Calculated properties

Task: estimate the HSE06 result for rhombohedral N2 V3 [#167] (remark: doubtful: it includes the strain energy of another functional's geometry).
Answer: formation enthalpy -1.11 eV atom⁻¹

Q: What does LDA give for a cubic Fe1 Ru1 Sc1 Ta1(110) slab [#216] (4.4 Å film)?
A: The D(E) averaged from about 0.2 eV below to about 0.2 eV above E$_{F}$ is 1.120 states/eV per atom.

Task: estimate the r2SCAN result for ruthenium on the tin site (Ru$_\text{Sn}$) (10-fold site) in hexagonal Pt2 Sn3 [#194] (16.7% Ru).
Answer: a-axis length 4.254 Å, c-axis length 13.21 Å, average nearest-neighbor distance at the 10-coordinate dopant site 2.933 Å and relative variation of the volume per atom -4.154 %

Task: estimate the vdW-DF3-opt2 result for a trigonal Au2 Ca2 P1 Sb1(11$\bar{2}$0) slab [#156] (8.9 Å film).
Answer: IP 4.17 eV

Q: What does r2SCAN give for a tetragonal Ba1 Ga1 Mg1 Sn2(100) slab [#119] (7.0 Å film)?
A: The average nearest-neighbour interatomic distance is 2.988 Å, the film thickness (nucleus to nucleus) is 5.288 Å and the closest atom–atom distance is 2.833 Å.

Task: estimate the r2SCAN result for trigonal As1 Bi1 Ca1 O6 [#149].
Answer: a-axis length 5.215 Å, c-axis length 5.034 Å, mass density 5.883 g/cc, average nearest-neighbour interatomic distance 1.942 Å and avg. distance from Ca to its 6 NNs 2.405 Å

Task: estimate the r2SCAN+SOC result for a tetragonal Ba2 Bi1 Ca2 S1 Sb1(100) slab [#107] (13.0 Å film).
Answer: surface energy 0.65 J m-2

Task: estimate the rev-vdW-DF2 result for W3MoSe8 [P-6m2].
Answer: calculated maximum bandgap in the neighbourhood of the Fermi energy 0.875 eV and calculated energy of the lowest unoccupied state relative to the highest occupied state 0.875 eV